## O interstitial in low-density amorphous InGaZnO4 (5.53 g/cm³), charge 0, as a peroxide ion, with O bonded to Zn at 2.06 Å, Ga at 2.23 Å, In at 2.43 Å, and O bonded to Zn at 2.03 Å, In at 2.19 Å
r2SCAN results
remark: a learned potential made the glass
r(O–O): 1.496 Å
highest defect-mode frequency in the harmonic, fixed-host approximation: 831 cm⁻¹
Bader charge averaged over those O atoms: -0.70 e

## interstitial O2 molecule in a-InGaZnO of composition In:Ga:Zn = 10:1:1, defect charge 0, O2 in the triplet state, with no O–metal bonding
r2SCAN results
remark: a learned potential made the glass
r(O–O): 1.216 Å
highest defect-mode frequency in the harmonic, fixed-host approximation: 1494 cm⁻¹
Bader charge averaged over those O atoms: -0.08 e

## interstitial O in amorphous In-Ga-Zn oxide (In:Ga:Zn = 3:2:1), charge 0, as a peroxide ion, with O bonded to Ga at 1.93 Å, In at 2.28 Å, and O bonded to In at 2.25 Å
r2SCAN results
remark: a learned potential made the glass
r(O–O): 1.474 Å
highest defect-mode frequency in the harmonic, fixed-host approximation: 872 cm⁻¹
Bader charge averaged over those O atoms: -0.71 e

## interstitial O in a non-crystalline In-Ga-Zn mixed oxide (In:Ga:Zn = 5:1:3 by moles of metal), charge 0, as a peroxide ion, with O bonded to Zn at 2.02 Å, Zn at 2.03 Å, In at 2.40 Å, and O bonded to In at 2.13 Å, In at 2.14 Å
r2SCAN results
remark: a learned potential made the glass
r(O–O): 1.498 Å
highest defect-mode frequency in the harmonic, fixed-host approximation: 873 cm⁻¹
Bader charge averaged over those O atoms: -0.72 e

## interstitial O2 molecule in a-InGaZnO of composition In:Ga:Zn = 2:1:2, charge -2, as a peroxide ion, with O bonded to Zn at 1.97 Å, Zn at 2.04 Å, Ga at 2.20 Å, and O bonded to In at 2.14 Å, In at 2.36 Å
r2SCAN results
remark: a learned potential made the glass
r(O–O): 1.487 Å
highest defect-mode frequency in the harmonic, fixed-host approximation: 843 cm⁻¹
Bader charge averaged over those O atoms: -0.71 e

## amorphous In2O3 containing one interstitial O2 molecule, charge 0, as a triplet O2 molecule, with O bonded to In at 2.50 Å, and O bonded to no metal
r2SCAN results
remark: a learned potential made the glass
r(O–O): 1.216 Å
highest defect-mode frequency in the harmonic, fixed-host approximation: 1477 cm⁻¹
Bader charge averaged over those O atoms: -0.08 e

## oxygen interstitial defect in a-In-Zn-O, In/Zn = 2/1, charge 0, as a peroxide ion, with O bonded to Zn at 2.02 Å, In at 2.31 Å, and O bonded to In at 2.12 Å, Zn at 2.15 Å, Zn at 2.16 Å
r2SCAN results
remark: a learned potential made the glass
r(O–O): 1.509 Å
highest defect-mode frequency in the harmonic, fixed-host approximation: 838 cm⁻¹
Bader charge averaged over those O atoms: -0.72 e

## an interstitial O2 molecule in amorphous In-Ga-Zn oxide (In:Ga:Zn = 1:3:6), charge -2, as a peroxide ion, with O bonded to Zn at 2.12 Å, In at 2.21 Å, and O bonded to Zn at 2.01 Å, Ga at 2.02 Å
r2SCAN results
remark: a learned potential made the glass
r(O–O): 1.485 Å
highest defect-mode frequency in the harmonic, fixed-host approximation: 866 cm⁻¹
Bader charge averaged over those O atoms: -0.70 e

## peroxide defect (q = +2) formed by hole self-trapping in amorphous In-Ga oxide with In:Ga = 2:1, charge +2, as a peroxide ion, with O bonded to In at 2.18 Å, In at 2.18 Å, and O bonded to Ga at 1.90 Å, In at 2.26 Å
r2SCAN results
remark: a learned potential made the glass
r(O–O): 1.474 Å
highest defect-mode frequency in the harmonic, fixed-host approximation: 891 cm⁻¹
Bader charge averaged over those O atoms: -0.70 e

## interstitial O in a non-crystalline In-Ga-Zn mixed oxide (In:Ga:Zn = 3:1:1 by moles of metal), charge 0, as a peroxide ion, with O bonded to Ga at 2.08 Å, In at 2.11 Å, and O bonded to In at 2.18 Å, In at 2.24 Å, In at 2.43 Å
r2SCAN results
remark: a learned potential made the glass
r(O–O): 1.460 Å
highest defect-mode frequency in the harmonic, fixed-host approximation: 924 cm⁻¹
Bader charge averaged over those O atoms: -0.70 e

## interstitial O in a non-crystalline In-Ga-Zn mixed oxide (In:Ga:Zn = 4:2:3 by moles of metal), charge 0, as a peroxide ion, with O bonded to In at 2.12 Å, In at 2.20 Å, In at 2.55 Å, and O bonded to Zn at 1.94 Å, In at 2.18 Å, Ga at 2.23 Å
r2SCAN results
remark: a learned potential made the glass
r(O–O): 1.482 Å
highest defect-mode frequency in the harmonic, fixed-host approximation: 859 cm⁻¹
Bader charge averaged over those O atoms: -0.71 e

## interstitial O2 molecule in a-InGaZnO of composition In:Ga:Zn = 4:1:1, charge -1, as a superoxide ion, with O bonded to In at 2.24 Å, and O bonded to In at 2.31 Å
r2SCAN results
remark: a learned potential made the glass
r(O–O): 1.322 Å
highest defect-mode frequency in the harmonic, fixed-host approximation: 1177 cm⁻¹
Bader charge averaged over those O atoms: -0.41 e

## interstitial O2 molecule in a-InGaZnO of composition In:Ga:Zn = 1:1:4, charge -1, as a superoxide ion, with O bonded to Zn at 2.09 Å, and O bonded to Zn at 2.21 Å, In at 2.33 Å
r2SCAN results
remark: a learned potential made the glass
r(O–O): 1.326 Å
highest defect-mode frequency in the harmonic, fixed-host approximation: 1165 cm⁻¹
Bader charge averaged over those O atoms: -0.40 e

## +2 charge state of the peroxide created when holes self-trap in amorphous 1:3:2 In-Ga-Zn oxide, charge +2, as a peroxide ion, with O bonded to Ga at 2.08 Å, In at 2.16 Å, and O bonded to Ga at 1.96 Å, Ga at 2.05 Å, Zn at 2.45 Å
r2SCAN results
remark: a learned potential made the glass; the holes would rather be in the valence band
r(O–O): 1.498 Å
highest defect-mode frequency in the harmonic, fixed-host approximation: 830 cm⁻¹
Bader charge averaged over those O atoms: -0.71 e

## peroxide defect (q = +2) formed by hole self-trapping in amorphous Ga-Zn oxide with Ga:Zn = 1:2, charge +2, as a peroxide ion, with O bonded to Zn at 1.94 Å, Zn at 1.95 Å, and O bonded to Ga at 1.92 Å, Zn at 2.15 Å
r2SCAN results
remark: a learned potential made the glass; the holes would rather be in the valence band
r(O–O): 1.490 Å
highest defect-mode frequency in the harmonic, fixed-host approximation: 867 cm⁻¹
Bader charge averaged over those O atoms: -0.70 e

## an interstitial O2 molecule in amorphous In-Ga-Zn oxide (In:Ga:Zn = 2:3:1), charge -2, as a peroxide ion, with O bonded to In at 2.15 Å, Ga at 2.30 Å, and O bonded to Ga at 1.96 Å, Zn at 2.16 Å
r2SCAN results
remark: a learned potential made the glass
r(O–O): 1.484 Å
highest defect-mode frequency in the harmonic, fixed-host approximation: 864 cm⁻¹
Bader charge averaged over those O atoms: -0.73 e